Q: What does r2SCAN+rVV10 give for Bi$_3$PtSn (C2/m, No. 12)?
A: The electrons per atom (filled shells, Bi 6s) is 1.9, the band centre from the Fermi level (filled shells, Bi 6s) is -10.90 eV, the electrons per atom (filled shells, Bi 6p) is 3.1 and the band centre from the Fermi level (filled shells, Bi 6p) is -2.93 eV.

Q: What does r2SCAN meta-GGA give for BrClF$_8$Rb$_2$ (Immm, No. 71)?
A: The electrons per atom (filled shells, F 2p) is 5.5 and the band centre from the valence band top (filled shells, F 2p) is -3.00 eV.

Task: estimate the r2SCAN meta-GGA result for cubic perovskite sodium niobium oxide.
Answer: electrons per atom (filled shells, Nb 4d) 2.5, band centre from the valence band top (filled shells, Nb 4d) -3.88 eV, electrons per atom (filled shells, O 2p) 4.9 and band centre from the valence band top (filled shells, O 2p) -2.37 eV

Q: What does r2SCAN meta-GGA give for Au$_4$Ca$_2$GeZn$_3$ (P$\bar{4}$m2, No. 115)?
A: The electrons per atom (filled shells, Au 5d) is 9.8, the band centre from the Fermi level (filled shells, Au 5d) is -5.02 eV, the electrons per atom (filled shells, Zn 3d) is 10, the band centre from the Fermi level (filled shells, Zn 3d) is -7.62 eV, the electrons per atom (filled shells, Ge 4s) is 1.7 and the band centre from the Fermi level (filled shells, Ge 4s) is -8.67 eV.

Q: What does r2SCAN+rVV10 give for HgI$_6$Y$_2$ (P$\bar{3}$1m, No. 162)?
A: The electrons per atom (filled shells, Y 4d) is 1.8, the electrons per atom (filled shells, Hg 5d) is 10, the band centre from the valence band top (filled shells, Hg 5d) is -4.58 eV, the electrons per atom (filled shells, I 5p) is 5.3 and the band centre from the valence band top (filled shells, I 5p) is -2.39 eV.

Q: What does r2SCAN meta-GGA give for BaCoGe$_2$Ir (I$\bar{4}$m2, No. 119)?
A: The electrons per atom (filled shells, Ge 4s) is 1.6, the band centre from the Fermi level (filled shells, Ge 4s) is -8.98 eV, the electrons per atom (filled shells, Ge 4p) is 3.1 and the band centre from the Fermi level (filled shells, Ge 4p) is -3.30 eV.

Task: estimate the r2SCAN meta-GGA result for Cd$_3$FeY$_{10}$ (P6$_3$/mmc, No. 194).
Answer: electrons per atom (filled shells, Y 4d) 2.2, band centre from the Fermi level (filled shells, Y 4d) -1.06 eV, electrons per atom (filled shells, Fe 3d) 6.9, band centre from the Fermi level (filled shells, Fe 3d) -1.78 eV, electrons per atom (filled shells, Cd 4d) 9.9 and band centre from the Fermi level (filled shells, Cd 4d) -8.74 eV

Q: What does r2SCAN+rVV10 give for C$_{30}$H$_{24}$F$_6$N$_8$O$_8$S$_2$Zn (P$\bar{1}$, No. 2)?
A: The electrons per atom (filled shells, Zn 3d) is 10, the band centre from the valence band top (filled shells, Zn 3d) is -4.86 eV, the electrons per atom (filled shells, C 2p) is 2.6, the band centre from the valence band top (filled shells, C 2p) is -5.42 eV, the electrons per atom (filled shells, O 2p) is 4.8 and the band centre from the valence band top (filled shells, O 2p) is -3.85 eV.

Q: What does r2SCAN meta-GGA give for Ba6Sr2RhPd (Fm-3m)?
A: The electrons per atom (filled shells, Ba 5p) is 6.0, the band centre from the Fermi level (filled shells, Ba 5p) is -14.17 eV, the electrons per atom (filled shells, Rh 4d) is 9.1, the band centre from the Fermi level (filled shells, Rh 4d) is -1.72 eV, the electrons per atom (filled shells, Pd 4d) is 9.7 and the band centre from the Fermi level (filled shells, Pd 4d) is -2.70 eV.

Task: estimate the r2SCAN meta-GGA result for CoCuSi$_2$Y (I$\bar{4}$m2, No. 119).
Answer: electrons per atom (filled shells, Y 4d) 2.3, band centre from the Fermi level (filled shells, Y 4d) -2.93 eV, electrons per atom (filled shells, Co 3d) 7.9, band centre from the Fermi level (filled shells, Co 3d) -2.41 eV, electrons per atom (filled shells, Cu 3d) 9.7 and band centre from the Fermi level (filled shells, Cu 3d) -4.13 eV

Q: What does r2SCAN meta-GGA give for CoMn$_2$V$_8$ (C2/m, No. 12)?
A: The electrons per atom (filled shells, V 3d) is 4.0, the band centre from the Fermi level (filled shells, V 3d) is -1.80 eV, the electrons per atom (filled shells, Mn 3d) is 6.0, the band centre from the Fermi level (filled shells, Mn 3d) is -1.97 eV, the electrons per atom (filled shells, Co 3d) is 7.8 and the band centre from the Fermi level (filled shells, Co 3d) is -2.67 eV.

Task: estimate the r2SCAN+U result for La$_2$MgMnO$_8$Sr$_2$ (P4/mmm, No. 123).
Answer: electrons per atom (filled shells, La 5d) 1.2, band centre from the valence band top (filled shells, La 5d) -2.15 eV, electrons per atom (filled shells, La 4f) 0.2, band centre from the valence band top (filled shells, La 4f) -1.37 eV, electrons per atom (filled shells, Mn 3d) 4.8 and band centre from the valence band top (filled shells, Mn 3d) -4.47 eV

Task: estimate the r2SCAN+rVV10 result for C$_4$H$_4$CuN$_2$O$_4$Re (P2$_1$/c, No. 14).
Answer: electrons per atom (filled shells, Cu 3d) 9.6, band centre from the valence band top (filled shells, Cu 3d) -0.93 eV, electrons per atom (filled shells, Re 5d) 3.9, band centre from the valence band top (filled shells, Re 5d) -6.49 eV, electrons per atom (filled shells, C 2p) 2.4 and band centre from the valence band top (filled shells, C 2p) -6.22 eV

Q: What does r2SCAN+U+rVV10 give for Mn(NH3)2I2 (C2/m)?
A: The electrons per atom (filled shells, I 5p) is 5.6 and the band centre from the valence band top (filled shells, I 5p) is -1.52 eV.

Q: What does r2SCAN+U give for AgAuMnO$_4$ (Imma, No. 74)?
A: The electrons per atom (filled shells, Ag 4d) is 9.8, the band centre from the valence band top (filled shells, Ag 4d) is -2.03 eV, the electrons per atom (filled shells, Mn 3d) is 4.8, the band centre from the valence band top (filled shells, Mn 3d) is -4.27 eV, the electrons per atom (filled shells, Au 5d) is 8.9 and the band centre from the valence band top (filled shells, Au 5d) is -4.61 eV.

Q: What does r2SCAN+rVV10 give for C$_6$H$_{14}$O (C2/m, No. 12)?
A: The electrons per atom (filled shells, C 2p) is 3.0, the band centre from the valence band top (filled shells, C 2p) is -4.24 eV, the electrons per atom (filled shells, H 1s) is 0.7, the band centre from the valence band top (filled shells, H 1s) is -4.55 eV, the electrons per atom (filled shells, O 2p) is 4.5 and the band centre from the valence band top (filled shells, O 2p) is -2.97 eV.

Task: estimate the r2SCAN meta-GGA result for ZnTa$_2$O$_6$ (zinc tantalate) (P4$_2$/mnm, No. 136).
Answer: electrons per atom (filled shells, Zn 3d) 9.9, band centre from the valence band top (filled shells, Zn 3d) -4.25 eV, electrons per atom (filled shells, Ta 5d) 2.3, band centre from the valence band top (filled shells, Ta 5d) -4.06 eV, electrons per atom (filled shells, O 2p) 5.0 and band centre from the valence band top (filled shells, O 2p) -2.73 eV

Q: What does r2SCAN+U+rVV10 give for AgCl$_6$CuRb$_2$ (I4/mmm, No. 139)?
A: The electrons per atom (filled shells, Cl 3p) is 5.6 and the band centre from the Fermi level (filled shells, Cl 3p) is -2.40 eV.

Q: What does r2SCAN+U give for LiCrP$_2$O$_7$ (lithium chromium diphosphate) (P2$_1$, No. 4)?
A: The electrons per atom (filled shells, Cr 3d) is 4.0, the band centre from the valence band top (filled shells, Cr 3d) is -2.31 eV, the electrons per atom (filled shells, P 3p) is 1.1, the band centre from the valence band top (filled shells, P 3p) is -6.13 eV, the electrons per atom (filled shells, O 2p) is 5.0 and the band centre from the valence band top (filled shells, O 2p) is -3.79 eV.

Q: What does r2SCAN+rVV10 give for RbAuH2F8 (C2/m)?
A: The electrons per atom (filled shells, Rb 4p) is 6.0, the band centre from the valence band top (filled shells, Rb 4p) is -6.70 eV, the electrons per atom (filled shells, Au 5d) is 7.9, the band centre from the valence band top (filled shells, Au 5d) is -5.05 eV, the electrons per atom (filled shells, H 1s) is 0.3 and the band centre from the valence band top (filled shells, H 1s) is -5.48 eV.

Q: What does r2SCAN meta-GGA give for AsNaO8P2 (No. 12)?
A: The electrons per atom (filled shells, O 2p) is 4.9 and the band centre from the valence band top (filled shells, O 2p) is -3.23 eV.

Task: estimate the r2SCAN meta-GGA result for Zr8Fe2Rh (C2/m).
Answer: electrons per atom (filled shells, Zr 4d) 3.1, band centre from the Fermi level (filled shells, Zr 4d) -1.85 eV, electrons per atom (filled shells, Fe 3d) 6.9, band centre from the Fermi level (filled shells, Fe 3d) -1.83 eV, electrons per atom (filled shells, Rh 4d) 8.3 and band centre from the Fermi level (filled shells, Rh 4d) -3.17 eV

Q: What does r2SCAN+rVV10 give for C2H2CdIN3S (Pbcn)?
A: The electrons per atom (filled shells, H 1s) is 0.6, the band centre from the valence band top (filled shells, H 1s) is -8.48 eV, the electrons per atom (filled shells, S 3p) is 4.5, the band centre from the valence band top (filled shells, S 3p) is -1.96 eV, the electrons per atom (filled shells, I 5p) is 5.6 and the band centre from the valence band top (filled shells, I 5p) is -1.09 eV.

Task: estimate the r2SCAN meta-GGA result for Ba$_2$CdMg$_3$ (P6$_3$/mmc, No. 194).
Answer: electrons per atom (filled shells, Ba 5p) 6.0, band centre from the Fermi level (filled shells, Ba 5p) -14.22 eV, electrons per atom (filled shells, Cd 4d) 10 and band centre from the Fermi level (filled shells, Cd 4d) -8.71 eV